First-principles data

SiH2(NEt2)2 adsorbed on hydroxylated rutile SnO2(110), with 4.7 terminal OH and 4.7 bridging OH per nm² (molecular adsorption, coverage 0.58 nm⁻²) was studied in RPBE-D3//r2SCAN+rVV10 (remark: not checked against measurements; the gap nearly closes, so it's sensitive to the cell and method; depends on the slab's thickness; at best metastable, as a reacted form is lower in r2SCAN+rVV10), where its adsorbate binding energy E_b (more negative = stronger binding) equals -0.80 eV.
the gas-phase reaction Mg(OEt)2 + H2O → Mg(OH)(OEt) + EtOH was studied in ωB97M(2)//PBE0-D3(BJ) (remark: not checked against measurements), where its ΔH_298K for the reaction equals 0.3 kJ/mol.
BaNi₂Si₂ [Cmcm, no. 63] (after r2SCAN structural relaxation, unit cell with b < a < c) was studied in r2SCAN + Boltzmann transport with a constant mean free path (remark: not checked against measurements), where its orbital magnetoresistance with the field perpendicular to the current (three-axis average, field × mean free path = 100 T nm) equals 1.1 %, its orbital magnetoresistance with the field perpendicular to the current (three-axis average, field × mean free path = 1000 T nm) equals 18 %, its orbital Δρ_∥/ρ_0 averaged over three axes at Bℓ = 100 T·nm equals 0.49 % and its orbital Δρ_∥/ρ_0 averaged over three axes at Bℓ = 1000 T·nm equals 6.7 %.
Within PBE0-D3(BJ)//ωB97X-D3(BJ), the gas-phase dissociative electron attachment e⁻ + GeMeI3 → GeI3 + CH3⁻ (remark: not checked against measurements) is found to have a 0 K thermochemical threshold energy of 2.94 eV.